According to HSE06 hybrid DFT, an Au atom occupying a Ni lattice site (AuNi) in Co5NiS8 in F-43m (1 in 4) (remark: doubtful: the cells may be in different spin or electronic states, so their differences needn't come from the stated change) has a substitutional energy of 0.44 eV. According to r2SCAN meta-GGA, a neutral Cu vacancy (4-fold site) in Sr2IrCu3Ga4 in P-4m2 (30-atom cell) has an avg. 1NN radial relaxation around the defect (+ outward, − inward) of -0.125 Å and a largest displacement of a host atom of 0.201 Å.